formula; case; theory; shortest adsorbate-to-substrate Cl–Si bond distance [Å]; shortest adsorbate-to-substrate Cl–Co bond distance [Å]
Cl adatom on Co/Si-terminated CoSi(100) at an initial H coverage of 15.4 nm⁻²; supercell area of 1.17 nm²; rev-vdW-DF2; 2.25; 2.39